First-principles data

At the DD-PBE0 on HSE06 geometries level, N_i in β-trisilicon tetranitride [P6_3/m] (charge -2, spin 1/2, about C1 symmetry, nucleus: N with 3 Si at 1.76 to 1.83 Å, part of the defect and with the most spin) (remark: this charge is never the stable one) shows an a_iso(¹⁴N) of 17.6 MHz, a nitrogen-14 anisotropic hyperfine parameter (A∥ − a)/2 of 29.4 MHz, a ¹⁴N quadrupole coupling constant e²qQ/h of 2.94 MHz and an atomic spin population (Voronoi partitioning) of 0.521 electrons.